Simulation summary

Within r2SCAN+SOC, Ge3 Ti1 (space group Cmcm) (keeping the ScGe3 lattice) is found to have a DOS near E_F (about ±0.2 eV) of 0.421 states/eV per atom.
Mo2Co (space group I4/mcm) (-2.25% uniaxial strain along [110]) was studied in optB86b-vdW, where its DOS near E_F (about ±0.2 eV) equals 1.120 states/eV per atom.
dhcp Al (space group P63/mmc) (+2.25% biaxial (0001) strain at constant perpendicular cell length) was studied in MS2, where its DOS near E_F (about ±0.2 eV) equals 0.403 states/eV per atom, its Fermi velocity averaged over the Fermi surface equals 13.08 10⁵ m/s, its E_strain equals 9.765 meV atom⁻¹ and its average in-plane stress (tensile positive) equals 3.793 GPa.
Within SCAN, C4 Ta1 V5 (space group P4/m) is found to have a DOS near E_F (about ±0.2 eV) of 0.496 states/eV per atom.